1. ZrSn2S6 [P-31m]: rev-vdW-DF2 theoretical band gap 0.35 eV
2. monoclinic ZrO2 [P21/c], -4.5% uniaxial strain along [001], other dimensions held: DFT-PBEsol (remark: doubtful) hole mass (harmonic mean over directions) 1.642 m_e
3. V12W2SiGe [Fm-3]: DFT (r2SCAN) energy of formation -0.21 eV/atom
4. VTi2Te4 [P-1, #2], +2.4% biaxial strain in the (001) plane, other dimensions held: DFT (r2SCAN) (remark: doubtful) energy relative to the unstrained cell 10.34 meV/atom, mean in-plane stress, positive in tension 2.617 GPa